At the LAK on r²SCAN geometries level, an In atom (neighbours O at 2.07, 2.16, 2.19, 2.25 and 2.32 Å; nearest metal Ga at 2.97 Å; 2.25 Å from the defect) at an O vacancy holding one H (charge 0; as H on metal; the missing O was bonded to 2 In and 2 Zn; nearest metals In at 1.9 Å, Zn at 2.2 Å, In at 2.3 Å, Zn at 2.3 Å and In at 3.3 Å) in a-InGaZnO (In:Ga:Zn = 4:2:3) (remark: not checked against measurements; a learned potential made the glass; the isotropic part lacks core polarization; this form is never the stable one in HSE06) shows an isotropic hyperfine interaction with the indium-115 nucleus of 936 MHz, a weakest principal hyperfine coupling to the indium-115 nucleus of 894 MHz, a ¹¹⁵In hyperfine interaction along the principal axis of second-strongest coupling of 896 MHz and a ¹¹⁵In HFCC (largest-magnitude principal component) of 1018 MHz.